DFT results

Crystal  Symmetry  Case  Functional  Remark  Surface energy σ [J m-2]
rhombohedral NiFe₂CrTi₄  R3m, rhombohedral  (11-20) surface, 4.2 Å thin film  r²SCAN+rVV10  doubtful: it includes the strain energy of another functional's geometry  2.74
hexagonal vanadium disilicide  -  (0001) surface, 10.6 Å thin film  PBEsol  doubtful: it includes the strain energy of another functional's geometry  2.48
arsenopyrite iron arsenic sulfide  -  (010) surface, 8.4 Å thin film  PET-OMat-S (machine-learned potential)  -  1.03
orthorhombic ordered Ta₀.₅Nb₀.₅As₀.₅P₀.₅  Imm2, orthorhombic  (010) surface, 6.8 Å thin film  PET-OMAD-S (machine-learned potential)  -  2.55
Mg2Sb3  P-3m1  (11-20) surface, 4.8 Å film  PET-MAD-S 1.6 (machine-learned potential)  -  0.37
orthorhombic ordered Mg₀.₂Zn₀.₈Se₀.₂Te₀.₈  Imm2, orthorhombic  (100) surface, 6.5 Å thin film  PBE  -  0.27
orthorhombic Zr₃CN₂  Immm, orthorhombic  (001) surface, 19.5 Å thin film  PBEsol  -  2.66
orthorhombic Al₃P₂As  Pmn2₁, orthorhombic  (100) surface, 3.9 Å thin film  r²SCAN+D3(BJ)  doubtful: it includes the strain energy of another functional's geometry  0.88
trigonal ordered In₀.₅Ga₀.₅Bi  P3m1, trigonal  (11-20) surface, 9.2 Å thin film  PBE  doubtful: it includes the strain energy of another functional's geometry  0.22
hexagonal cadmium telluride  -  (11-20) surface, 11.7 Å thin film  PET-MAD-S 1.6 (machine-learned potential)  -  0.25
zincblende gallium bismuthide  F-43m, cubic  (110) surface, 13.4 Å thin film  PBEsol  -  0.43
TaWMo2  Fm-3m  (110) surface, 9.0 Å film  PBE  doubtful: it includes the strain energy of another functional's geometry  2.89
monoclinic magnesium metavanadate  C2/m, monoclinic  (110) surface, 6.5 Å thin film  PBE  doubtful: it includes the strain energy of another functional's geometry  0.38
tetragonal ordered PbS₀.₅Se₀.₅  P4/nmm, tetragonal  (100) surface, 8.6 Å thin film  LDA  doubtful: it includes the strain energy of another functional's geometry  0.42
PdNi  R-3m  (11-20) surface, 9.3 Å film  PBE  doubtful: it includes the strain energy of another functional's geometry  1.89
cubic SnAgNi₂  Fm-3m, cubic  (110) surface, 4.3 Å thin film  PBEsol  -  1.21
α-vanadium pentoxide  Pmmn, orthorhombic  (010) surface, 5.8 Å thin film  LDA  -  0.92
trigonal WHfC  P3m1, trigonal  (11-20) surface, 7.7 Å thin film  PBE  doubtful: it includes the strain energy of another functional's geometry  2.94
trigonal Nb₂CN  P3m1, trigonal  (11-20) surface, 8.1 Å thin film  PET-OMat-S (machine-learned potential)  -  1.43
rhombohedral GaCuSTe  R3m, rhombohedral  (11-20) surface, 7.9 Å thin film  PET-OMAD-S+D3(BJ) (machine-learned potential)  -  0.59
monoclinic LuLaNa₂S₄  C2/m, monoclinic  (010) surface, 10.1 Å thin film  PBEsol  doubtful: it includes the strain energy of another functional's geometry  0.81
C14 Os₂Sc  -  (10-10) surface, 13.4 Å thin film  PET-OMat-S (machine-learned potential)  -  2.31
orthorhombic perovskite strontium zirconate  Pnma, orthorhombic  (001) surface, 11.7 Å thin film  PBE  -  1.05
AuAg  P-6m2  (11-20) surface, 10.1 Å film  PBEsol  -  1.15